| Crystal | Case | Method | Remark | Segregation energy from a substitutional site in bulk Cu (negative if bound) [eV] |
|---|---|---|---|---|
| Zn at the Σ3 (112)[1-10] symmetric tilt grain boundary in fcc Cu | substituting for Cu 1.1 Å from the boundary plane, one solute atom per 0.63 nm² | DFT-r2SCAN | this method missed its lab check | -0.01 |